First-principles data

At the DFT (r2SCAN) level, the (011̄5) surface plane of Sr₂Mg₂ON₂ (space group R3̄m, #166) shows a surface energy of 0.76 J/m².

According to DFT (r2SCAN), CsCl-type RuSi (space group Pm3̄m, #221) has a density of 8.67 g/cm³, a cohesive energy of 6.13 eV/atom and a states at Fermi level of 0.12 per eV per atom. Experimentally, it has a density of 8.5 g/cm³ (β, B2).

At the DFT (r2SCAN) level, TiAg₂Al₅ (space group P4/nmm, #129) shows a volume of 15.9 Å³ per atom.

According to DFT (r2SCAN), ThTe₂ (space group Pnma, #62) has a density of 7.34 g/cm³, an energy above competing phases of -70 meV/atom and a cohesive energy of 4.94 eV/atom.

At the DFT (r2SCAN) level, LaYbNiN (space group Cmcm, #63) (remark: the magnetic order is undecided) shows a net moment of 0.00 μB per atom.

At the DFT (r2SCAN) level, WCoBe (space group Imma, #74) shows a net moment of 0.56 μB per atom.

According to DFT (r2SCAN), HfTaMoPb (space group C2/m, #12) (remark: with spin-orbit coupling) has an energy above competing phases of 76 meV/atom.

According to DFT (r2SCAN), SrHf2TiN4 (space group R-3m) has a density of 9.26 g/cm³, a cohesive energy of 6.52 eV/atom and a states at Fermi level of 0.243 per eV per atom.